DFT results

Crystal & Space group & Functional & Bulk modulus [GPa] \\
\hline
YPd$_{5}$Ga & P4/mmm & DFT-PBEsol & 148 \\
TiTaNbMo$_{3}$ & Cmm2 & DFT-PBEsol & 218 \\